Computed values

## W4AlC (space group I422)
rev-vdW-DF2 results
remark: doubtful: it includes the strain energy of another functional's geometry
ΔH_mix relative to W₂Al (I4/mcm) and W₂C (I4/mcm): 179.0 meV/atom